gas-phase reaction MoCp(allyl)(CO)2 → MoCp(allyl)(CO) + CO / PBE0-D3(BJ) / length of the Mo-C bond to the dissociating ligand before dissociation: 1.938 Å / total bond order to the leaving ligand (Wiberg-Mayer analysis): 1.12 / relaxed force constant of the breaking bond: 322 N/m / QTAIM charge of the leaving ligand in the reactant: -0.34 e / unrelaxed electronic dissociation energy: 276 kJ/mol
bare TiN(100), reaction [C6H6N]* + Mo(C6H6)2 → [C6H6N]Mo(C6H6)* + C6H6 at a full inhibitor layer of aniline (bound by aniline → C6H6N* + ½ H2; 4.5 per nm²), 1.78 nm² cell, gas at 10 Pa / transition-state theory on optB88-vdW//r²SCAN+rVV10 (remark: not checked against measurements; a structure isn't fully relaxed; from a constrained structure, not a true saddle; the final products' energy is unknown; with estimated vibrations) / log10 of the net turnover frequency in s⁻¹ at 150 °C, neglecting competing reactions: -60.6 / log10 of the net turnover frequency in s⁻¹ at 250 °C, neglecting competing reactions: -49.0 / log10 of the net turnover frequency in s⁻¹ at 350 °C, neglecting competing reactions: -41.1
amorphous InGaZnO4, O atom (neighbours Ga at 1.85 Å (which has 4 O), Zn at 1.87 Å (3 O), In at 2.27 Å (6 O), In at 2.39 Å (6 O); 3.02 Å from the defect) at an O vacancy (charge 0; the missing O was bonded to 2 Ga and 1 Zn; nearest metals Ga at 1.6 Å, Ga at 1.6 Å, Zn at 2.0 Å, Zn at 3.8 Å and In at 3.8 Å) / r²SCAN ΔSCF (remark: not checked against measurements; a learned potential made the glass) / O 1s XPS binding energy shift vs. the mean over O atoms in the defect-free film: 0.38 eV
α-cristobalite SiO₂(101) surface with a single-silanol density of 4.9 nm⁻², reaction O-SiH3* + H2O2 → O-SiH2(OH)* + H2O (oxidant's insertion; following O-H* + SiH3(NiPr2) → O-SiH3* + HNiPr2; the grafted Si is bonded to one O of the surface), cell cross-section 1.63 nm² parallel to the surface / transition-state theory on HSE06-D3(BJ)//r²SCAN+rVV10 (remark: not checked against measurements) / log10 r (r in s⁻¹ per free site), from the gas phase at 1 Torr and 100 °C: -5.7 / log10 r (r in s⁻¹ per free site), from the gas phase at 1 Torr and 200 °C: -4.5 / log10 r (r in s⁻¹ per free site), from the gas phase at 1 Torr and 300 °C: -3.6 / log10 r (r in s⁻¹ per free site), from the gas phase at 1 Torr and 400 °C: -3.0 / log k (base 10, s⁻¹) relative to an intermediate as the starting state, T = 100 °C: -8.2 / log k (base 10, s⁻¹) relative to an intermediate as the starting state, T = 200 °C: -4.1
the bcc Mo(110) / Pnma Ru2Si(010) junction, listed from the bottom up, matched at 11:2 surface cells, strained by up to 0.4%, each crystal's close-packed rows turned from the last one's by 6° / r2SCAN (remark: this method missed its lab check; an idealized interface; it has moments that may be an artifact) / work of adhesion between the lower Mo and the upper Ru₂Si: 4.50 J/m2
CHOH* dissociation to HCO* + H* on the (110) face of the γ phase of TiAl, Al-terminated / r²SCAN+rVV10//rev-vdW-DF2 (remark: the same calculation in rev-vdW-DF2 missed its lab check; the slab's lower magnetic state isn't used) / barrier height from the adsorbed reactant to the transition state: 0.46 eV
two-HF pathway for Si–O cleavage in the Si(OH)₃-OSiH₃ model of SiO₂ in aqueous solution, associative route in 1 M pre-associated etchant with 3 extra explicit solvent waters / ωB97M-V/SMD//B3LYP-D4 (remark: this method missed its lab check; in ωB97M-V/SMD it lies below a neighboring minimum, so is no barrier from that side) / ΔG(separated reactants → Si-O cleavage TS3) at 25 °C: 40.0 kJ/mol
adlayer of IrCp on Ir(111), 1.61 nm² of surface per periodic cell / RPBE//rev-vdW-DF2 (remark: not checked against measurements; at best metastable in rev-vdW-DF2; a forced packing, past saturation; lies above a mixture of thinner and denser layers in rev-vdW-DF2) / mean formation energy per adsorbate at 5.0 per nm², against Ir(s), CH₄(g) and H₂(g): 7.68 eV
carbon in Fd3̄m, #227, K_C center, optimal growth conditions for doping, K at -0.47 eV and C at 0.12 eV on a chemical-potential scale where the pure elements are 0 / r²SCAN with HSE06 band edges (remark: not converged with the cell's size; an unsure finite-size correction; not checked against measurements) / formation energy at the VBM for charge state -3: 33.71 eV
non-crystalline In–Ga–Zn oxide with [In]:[Ga]:[Zn] = 5:1:3, Zn atom (with a share of the trapped electrons; neighbours O at 1.97, 1.97 and 2.03 Å; nearest metal In at 2.56 Å; 4.59 Å from the defect) at interstitial H (charge -1; as a hydroxyl; nearest metals Zn at 2.7 Å, In at 2.8 Å, In at 2.8 Å, In at 2.8 Å and Zn at 2.9 Å) / HSE06 ΔSCF on r²SCAN geometries (remark: not checked against measurements; a learned potential made the glass; it may ionize in a larger cell; metals trap two of the electrons, and in HSE06 such forms are almost never as stable as charge +1; includes a lasting rearrangement of the glass; without the cell's charged background, about 0.2 eV higher per unit of positive charge) / Zn 2p XPS binding energy shift vs. the mean over Zn atoms in the defect-free film: -0.19 eV
gaseous BOCl, name: chlorooxoboron / binary-encounter-Bethe (BEB) theory on Hartree-Fock orbitals with an ωB97M-V threshold (remark: not checked against measurements) / ⟨σ_ion v⟩ for Maxwellian electrons at kT_e = 2 eV: 4.3e-17 m³/s / ⟨σ_ion v⟩ for Maxwellian electrons at kT_e = 3 eV: 5.3e-16 m³/s / ⟨σ_ion v⟩ for Maxwellian electrons at kT_e = 5 eV: 4.8e-15 m³/s / ⟨σ_ion v⟩ for Maxwellian electrons at kT_e = 10 eV: 3.1e-14 m³/s
gas-phase dissociation GeH2(OMe)2 → GeH2(OMe) + OCH3 / ωB97M-V//ωB97X-D3(BJ) (remark: not checked against measurements) / BDE(0 K): 3.81 eV
(111) surface of SrF₂, top Sr atom (originally bonded to 7 F) carrying 1 acnac (the surface has 1 F fewer; acnac = 4-iminopent-2-en-2-olate), simulation cell with a 1.29 nm² cross-section parallel to the surface / r²SCAN+rVV10 / Bader atomic charge of Sr: 1.71 e / Q_Bader(ligands, total): -0.84 e / outward displacement Δz of the strontium atom: 0.14 Å / minimum bond length of the Sr atom to the surface: 2.50 Å / number of surface bonds retained by the Sr atom: 6
monoclinic HfO2 in P21/c, As on Hf's site, charge -2, spin 1/2, about C1 symmetry, nucleus: Hf with 7 O at 1.96 to 2.27 Å, 3.29 Å from the atom with the most spin / r²SCAN on HSE06 geometries (remark: this charge is never the stable one; the isotropic part lacks core polarization) / isotropic component of the ¹⁷⁷Hf hyperfine tensor: 5.50 MHz / axial hyperfine constant b of hafnium-177 with A∥ = a + 2b: 0.84 MHz
[Co(C₃H₃O₄)(H₂O)₅]⁺ cation in water, octahedral, quartet, ligand bound by 1 carboxyl O, protonated at carboxyl O; ligand, in any protonation state: malonate / B3LYP-D4/C-PCM with no outer waters / r(Co–O_carboxyl): 2.087 Å / shortest Co–OH2 bond length: 2.112 Å / longest Co–OH2 bond length: 2.134 Å
bare W(110), reaction [C2H5O]* + Ru(EtCp)2 → EtCp* + [C2H5O]Ru(EtCp) (Ru(EtCp)2 = bis(ethylcyclopentadienyl)ruthenium) at a full inhibitor layer of ethanol (bound by EtOH → C2H5O* + ½ H2; 6.7 per nm²), less one molecule per cell,, 1.48 nm² cell, gas at 10 Pa / transition-state theory on optB88-vdW//r²SCAN+rVV10 (remark: not checked against measurements; an inhibitor lifts off the surface, over an unknown barrier; from a constrained structure, not a true saddle; includes a rearrangement of the surface; the reference layer relaxed to a lower form; the top may be a constrained point on the way into the layer; with estimated vibrations) / log10 of the rate constant from the adsorbed state in s⁻¹ at 250 °C: -15.2